Computed values

Crystal; Space group; System; Functional; Remark; Highest zone-center phonon frequency [cm⁻¹]
magnesium cadmium tungsten oxide MgCd₂WO₆; R3, no. 146; using the MgZn₂WO₆ cell parameters; GGA-PBEsol; without LO-TO splitting; 873
CdSn4Se4Te; Imm2; on the lattice of CdZn4Se4Te; GGA-PBEsol; without LO-TO splitting; 309